reaction IrCp(CO)2* → Ir(CO)2* + (Cp)* on Ir(211) precovered with 7.7 CO per nm², 1.82 nm² cell
functional: harmonic transition-state theory on RPBE//rev-vdW-DF2
remark: the saddle has no imaginary mode on a rigid slab; may be too fast, as any rise to the separated fragments isn't counted
log10 of the reaction probability per collision from the gas (300 °C, if the layer doesn't block it): -14.0

N2H4(ads) → NH2NH(ads) + H(ads) on Ru(0001) at a PF3 precoverage of 2.9 nm⁻², 1.02 nm² cell
functional: harmonic transition-state theory on rev-vdW-DF2
remark: this method missed its lab check on clean surfaces' barriers; any barrier to entering the layer is left out
log10 of the reaction probability per collision from the gas (300 °C, if the layer doesn't block it): 0.0

reaction Mo(PhEt)2* → Mo(PhEt)* + PhEt* on Mo(110) precovered with 1.1 PhEt per nm², 1.75 nm² cell, PhEt: ethylbenzene
functional: harmonic transition-state theory on optB88-vdW//rev-vdW-DF2
remark: the same calculation in rev-vdW-DF2 missed its lab check on clean surfaces' barriers; any barrier to entering the layer is left out; only an estimate, as no saddle converged; may be too fast, as any rise to the separated fragments isn't counted
log10 of the reaction probability per collision from the gas (300 °C, if the layer doesn't block it): 0.0

the reaction RhH(CO)4* → RhH(CO)3* + CO* on Rh(111) precovered with 6.0 NH per nm², 1.01 nm² cell
functional: harmonic transition-state theory on rev-vdW-DF2
remark: this method missed its lab check on clean surfaces' barriers; no saddle, as the path falls straight to the products; may be too fast, as any rise to the separated fragments isn't counted
log10 of the reaction probability per collision from the gas (300 °C, if the layer doesn't block it): 0.0